Simulation summary

Formula & Space group & Functional & Result \\
\hline
Ca₁₃Al₁₄ & C2/m & r²SCAN & 3d-projected local density of states at the Fermi level per eV per calcium atom 0.41; 3p-projected local density of states at the Fermi level per eV per aluminum atom 0.49 \\
Zn2In & Fd-3m & r²SCAN & 3d-projected local density of states at the Fermi level per eV per zinc atom 0.010; 5s-projected local density of states at the Fermi level per eV per indium atom 0.14; 5p-projected local density of states at the Fermi level per eV per indium atom 0.32 \\
TiTa₅C₃ & C2/m & r²SCAN & 3d-projected local density of states at the Fermi level per eV per titanium atom 0.74; 5d-projected local density of states at the Fermi level per eV per tantalum atom 0.52; 2p-projected local density of states at the Fermi level per eV per carbon atom 0.079 \\
Mg₅IrAu & P4/mmm & r²SCAN & 5d-projected local density of states at the Fermi level per eV per iridium atom 0.38; 5d-projected local density of states at the Fermi level per eV per gold atom 0.038 \\
TiPd₈Sn₂ & C2/m & r²SCAN & 3d-projected local density of states at the Fermi level per eV per titanium atom 1.08; 4d-projected local density of states at the Fermi level per eV per palladium atom 0.24; 5s-projected local density of states at the Fermi level per eV per tin atom 0.11; 5p-projected local density of states at the Fermi level per eV per tin atom 0.44 \\
TaAu₄ & I4/mmm & r²SCAN & 5d-projected local density of states at the Fermi level per eV per tantalum atom 0.91; 5d-projected local density of states at the Fermi level per eV per gold atom 0.11 \\
Ba₂Pd₂Sn & C2/c & r²SCAN & 5d-projected local density of states at the Fermi level per eV per barium atom 0.59; 4d-projected local density of states at the Fermi level per eV per palladium atom 0.32; 5s-projected local density of states at the Fermi level per eV per tin atom 0.048; 5p-projected local density of states at the Fermi level per eV per tin atom 0.91 \\
Cu₂AgIn & Fm-3m & r²SCAN & 3d-projected local density of states at the Fermi level per eV per copper atom 0.080; 4d-projected local density of states at the Fermi level per eV per silver atom 0.057; 5s-projected local density of states at the Fermi level per eV per indium atom 0.085; 5p-projected local density of states at the Fermi level per eV per indium atom 0.45 \\